Simulation summary

| Formula | Space group | System | Functional | Remark | Result |
|---|---|---|---|---|---|
| amorphous InGaZnO4 | - | Zn atom (bonded to 3 O and 1 H; to 4 O without the defect; 1.65 Å from the defect) at an O vacancy holding one H (charge -1; as H on metal; the missing O was bonded to 2 In and 2 Zn; nearest metals Zn at 1.8 Å, Zn at 2.0 Å, In at 2.1 Å, In at 2.6 Å and Zn at 3.8 Å) | DFT-r2SCAN | such values missed their lab check; a learned potential made the glass; it may ionize in a larger cell; metals trap two of the electrons, and in HSE06 such forms are almost never as stable as charge +1; the sign means little, as η is near 1 | ⁶⁷Zn quadrupole coupling C_Q (eQV_zz/h) 20.4 MHz; asymmetry parameter η of the electric field gradient tensor 0.95 |
| 2H-aluminum nitride | - | scandium–magnesium complex (Sc_Al–Mg_Al), charge 0, spin 1/2, about Cs symmetry, nucleus: Sc with 4 N at 2.04 to 2.05 Å, part of the defect, 4.98 Å from the atom with the most spin | DD-PBE0 on HSE06 geometries | - | Voronoi spin population of the atom 0.006 electrons |
| ferroelectric t-PbZr0.5Ti0.5O3(001) (P4mm) between (001)-oriented nickel plates with no voltage across them | - | 16 cation planes thick, ending in (Zr,Ti)O2 below and PbO above, ordered alloy, fcc Ni strained to fit the film, single domain, polarized toward the top interface, at the interface that the polarization points toward | r2SCAN+rVV10 | not checked against measurements | surface density of contacts between the film's O and the electrode's Ni 3.1 per nm²; minimum distance between O in the film and Ni in the electrode 2.04 Å; average length of interfacial contacts between O atoms of the film and Ni atoms of the electrode 2.04 Å; surface density of contacts between the film's Pb and the electrode's Ni 12.6 per nm²; minimum distance between Pb in the film and Ni in the electrode 2.62 Å; average length of interfacial contacts between Pb atoms of the film and Ni atoms of the electrode 2.64 Å |
| GaN(0001), with OH on three in four of the top Ga atoms and H2O on the rest | - | reaction O-H* + InMe3 → O-InMe2* + CH4 (first ligand exchange), 1.05 nm² cell | r2SCAN+rVV10 | other bonds change too; the polar slab has an unscreened field | net Bader charge of the reacting O atom at the saddle point -1.28 e; net Bader charge of the reacting H atom at the saddle point 0.52 e; net Bader charge of the reacting In atom at the saddle point 1.41 e; net Bader charge of the reacting C atom at the saddle point -0.51 e |
| clean Ru(0001) | - | band of the C-H stretch of CH bonded to two C, Pt and Ru (4 modes per cell) at the reacting site after the step Pt(MeCp)Me3 → C9H15Pt* + H* (Pt(MeCp)Me3 dissociates at a C-H bond of the ring's methyl), A_cell = 1.0 nm² | rev-vdW-DF2 | such values missed their lab check in r2SCAN+rVV10; the product may have lower forms | ω_harm (intensity-weighted mean) 3091 cm-1 |
| α-cristobalite SiO2(101) with a single-silanol density of 4.9 nm⁻² | - | band of the C-C stretch of CH2 bonded to C and Si (mixed with the C-C stretch of CH3 bonded to C; rock of CH3 bonded to C; one mode per cell) at the reacting site after the step O-H* + Si(nPr)Cl3 → O-Si(nPr)Cl2* + HCl, A_cell = 1.6 nm² | r2SCAN+rVV10 | not checked against measurements; the product may have lower forms | out-of-plane IR intensity per cell 0.0 km/mol |
| reaction Hf(MeCp)* → Hf* + (MeCp)* on Si-terminated HfSi(210) (axes b < c < a) | - | - | harmonic transition-state theory on optB88-vdW//rev-vdW-DF2 | the same calculation in rev-vdW-DF2 missed its lab check on barriers; a much lower path may exist | log10(kf/s⁻¹) at 200 °C -7.4; log10(kf/s⁻¹) at 300 °C -3.9; log10(kf/s⁻¹) at 400 °C -1.4; log10 kb (s⁻¹ per site, unit coverages) at 300 °C 9.4 |
| AlH2(CH2CHCH2) adspecies on the Al termination of Ni2Al3(10-11) | - | - | r2SCAN+rVV10//rev-vdW-DF2 | the same calculation in rev-vdW-DF2 missed its lab check on binding energies | adsorption Gibbs free energy ΔG_ads(T, p) at T = 200 °C and p = 10 Pa, harmonic approximation -1.44 eV; adsorption Gibbs free energy ΔG_ads(T, p) at T = 300 °C and p = 10 Pa, harmonic approximation -1.14 eV; adsorption Gibbs free energy ΔG_ads(T, p) at T = 400 °C and p = 10 Pa, harmonic approximation -0.83 eV |
| dissociation of adsorbed HI into adsorbed H and I on Mo(110) with 2.7 preadsorbed CH2CHCH2 per nm² | - | lateral cell area: 1.12 nm² | r2SCAN+rVV10//rev-vdW-DF2 | the same calculation in rev-vdW-DF2 missed its lab check on clean surfaces' barriers; the clean surface was searched harder than the layer; the clean surface's value is doubtful | ΔΔE_TS (covered − clean, each vs. gas phase) 0.49 eV |
| InSb | F-43m | cleavage on the (111) plane, cut between atomic planes 2.84 Å apart, with In outermost on one side and Sb on the other | DFT-r2SCAN | on a k-mesh that may miss the band edges | computed Eg (rigid opening δ = 0.15 Å) 0.00 eV; computed Eg (rigid opening δ = 0.3 Å) 0.00 eV; computed Eg (rigid opening δ = 0.45 Å) 0.00 eV; computed Eg (rigid opening δ = 0.6 Å) 0.00 eV; computed Eg (rigid opening δ = 0.64 Å) 0.00 eV; computed Eg (rigid opening δ = 0.8 Å) 0.00 eV |
| aqueous redox couple [Cu(C5H10NO2S)(H2O)3]⁺/[Cu(C5H10NO2S)(H2O)2], written as [Cu(C5H10NO2S)(H2O)3]⁺ + e⁻ ⇌ [Cu(C5H10NO2S)(H2O)2] + H2O | - | ligand, in any protonation state: L-methioninate | PBE0-D3(BJ)/SMD//B3LYP-D4 with no outer waters and a literature proton hydration energy | the same calculation in ωB97M-V/SMD missed its lab check; the method's mean absolute error on like measurements is 0.38 V | standard electrode potential vs SHE 0.14 V |
| NF3 adsorbate on a hydroxylated monoclinic HfO2(001) surface with a bridging OH coverage of 7.6 per nm² | - | molecular adsorption, coverage 0.95 nm⁻² | ωB97M-V//r2SCAN+rVV10 | not checked against measurements; at best metastable, as a reacted form is lower in r2SCAN+rVV10 | adsorption energy E_ads (negative = exothermic) -0.38 eV |
| hydroxylated alpha-phase Al2O3 (0001) with 15.3 × 10¹⁴ bridging OH groups per cm² | - | Ti atom (in Cl2Ti; bonded to 2 Cl, and to 3 O of the surface) of the adsorbed product of the step O-H* + O-TiCl3* → (O)2TiCl2* + HCl (earlier: TiCl4 binds at O-H and loses Cl as HCl), at a coverage of 0.73/nm² | r2SCAN+rVV10 | the product may have lower forms | length of the shortest titanium–chlorine bond 2.34 Å; length of the longest titanium–chlorine bond 2.39 Å; perpendicular height above the outermost heavy atom of the adsorbate-free substrate 1.0 Å |
| C2H6* → C2H5* + H* on the Al-terminated D0₂₃ ZrAl3(110) surface | - | - | r2SCAN+rVV10//rev-vdW-DF2 | the same calculation in rev-vdW-DF2 missed its lab check | forward activation barrier from the adsorbed reactant 1.36 eV; transition-state energy relative to the gas-phase reactant 1.16 eV |
| amorphous Al2O3/amorphous InGaZn4O7 heterostructure | - | O vacancy with 2 N in place of 2 O beside it (charge 0; 0.7 Å into the amorphous Al2O3 from the interface; nearest its centre are N at 1.0 Å, Al at 1.3 Å and Al at 1.7 Å) in a stack | PBEsol on HSE06 geometries | atoms' shifts narrowly missed their lab check; one small model of the interface; includes a wider rearrangement of the stack; atoms move off their sites | initial-state ΔBE(O 1s) due to the defect (single atom, higher ΔBE of 2 site types 3.4 Å from defect center) 0.48 eV; initial-state O 1s binding energy shift due to the defect, for a single atom 3.6 Å from the defect centre 0.60 eV; initial-state O 1s binding energy shift due to the defect, for a single atom 3.8 Å from the defect centre 0.16 eV; initial-state O 1s binding energy shift due to the defect, for a single atom 4.0 Å from the defect centre -0.10 eV; initial-state O 1s binding energy shift due to the defect, for a single atom 4.3 Å from the defect centre -0.72 eV; initial-state O 1s binding energy shift due to the defect, for a single atom 4.5 Å from the defect centre 0.11 eV |
| [Ca(NO3)(OH)(H2O)5] in water | - | distorted pentagonal bipyramidal, singlet, ligand bound by 1 O; ligand, in any protonation state: nitrate | B3LYP-D4/C-PCM with no outer waters | - | O–H bond length for the most positively charged H 0.970 Å; zero-point vibrational energy (ZPVE) 381.4 kJ/mol; CN of Ca 7 |
| elementary step Rh(hfac)(CO)2* → Rh(hfac)(CO)* + CO* on Si-precovered Rh(211) (4.5 Si/nm²) | - | 1.78 nm² cell, hfac: hexafluoroacetylacetonate | rev-vdW-DF2 | DFT didn't follow the whole path | d(Rh–C) at the transition state for the bond being cleaved 2.24 Å; modulus of the imaginary harmonic frequency of the transition structure on a rigid slab 204 cm-1; net Bader charge of the adsorbate at the transition state -2.69 e; zero-point energy correction to the forward activation energy -0.04 eV |
| 2×2 adatom structure of clean Si(111) | - | band of the Si-C stretch of CH3 bonded to Si (mixed with the wag of SiH2 bonded to C and Si; one mode per cell) at the reacting site after the step SiH3CH3(g) → SiH2CH3* + H* (at an adatom and the nearest rest atom (bare Si and bare Si)), A_cell = 1.5 nm² | r2SCAN+rVV10 | the product may have lower forms | contribution of the assigned motion to the band 74 % |
| reaction Ni(iPr-dad)2* → Ni(CH3CH(CH3)NCHCHNC(CH3)CH3)(iPr-dad)* + H* on Al/Ni-terminated NiAl(110) precovered with 8.5 H per nm² | - | 1.64 nm² cell, iPr-dad: 1,4-diisopropyl-1,4-diazabutadiene | harmonic transition-state theory on rev-vdW-DF2 | this method missed its lab check on clean surfaces' barriers; may be too fast, as any rise to the separated fragments isn't counted | log10(kf/s⁻¹) at 200 °C 4.7; log10(kf/s⁻¹) at 300 °C 6.0; log10(kf/s⁻¹) at 400 °C 6.9 |
| an Al vacancy near the interface of SiO2 on the polar faces of Al0.25Ga0.75N | - | 3.9 Å into the Al0.25Ga0.75N from interface 2, the N face, (000-1), of Al0.25Ga0.75N against SiO2, at a site bonded to 4 N, Fermi level at the VBM of Al0.25Ga0.75N, against fcc Al | DFT-HSE06 | one site in one model; not converged with the cell's size; a hybrid's energy for a metal is a doubtful reference; not checked against measurements | formation energy (q = -2) 12.91 eV |
| Si-site vacancy in the interface region of Al2O3 on a 4H-SiC(0001) substrate | - | 3.3 Å into the 4H-SiC from interface 1, the Si face, (0001), of 4H-SiC against Al2O3, at a site bonded to 4 C, Fermi level at the VBM of 4H-SiC, against Si | HISS | one site in one model; not checked against measurements | formation energy (q = -1) 10.00 eV; formation energy (q = -2) 12.73 eV; formation energy (q = -3) 15.85 eV; formation energy (q = -4) 19.61 eV |
| adsorbate-free β-Ga2O3(010) | - | C atom (bonded to 2 H, O and C) of intact adsorbed EtOH, at a coverage of 0.73/nm² | r2SCAN+rVV10 | the surface is metastable, as it has a lower form | carbon–hydrogen bond length 1.09 Å; carbon–oxygen bond length 1.45 Å; d_C-C 1.51 Å; perpendicular height above the outermost heavy atom of the adsorbate-free substrate 2.5 Å |
| monoclinic (P21/c) Hf0.5Zr0.5O2 with Ba on 3.12% of the cation sites and Ta on 6.25% of the cation sites | - | stress-free, one quasi-random Zr15Hf14Ta2BaO64 cell | r2SCAN+rVV10 | - | average dynamical charge of Ta, Born (transverse) 6.21 e; average dynamical charge of Hf, Born (transverse) 5.22 e; average dynamical charge of Zr, Born (transverse) 5.28 e; average dynamical charge of Ba, Born (transverse) 2.89 e; average dynamical charge of O, Born (transverse) -2.62 e |
| a Si dangling bond (backed by three O) near the interface of SiO2 on Si(001) (model 2) | - | 2.6 Å into the amorphous SiO2 from interface 1, total charge 0, reaction: Si-H + H2S → Si-SH + H2 | HISS + transition-state theory with a kT/h prefactor | one path at one site in one model; more than one step, with one saddle converged; not checked against measurements | log10 of the forward rate constant (s⁻¹) from the ZPE-corrected barrier at 125 °C -19.1; log10 of the forward rate constant (s⁻¹) from the ZPE-corrected barrier at 400 °C -5.8; log10 of the ZPE-corrected reverse rate constant in s⁻¹ at 125 °C -18.3; log10 of the ZPE-corrected reverse rate constant in s⁻¹ at 400 °C -5.3 |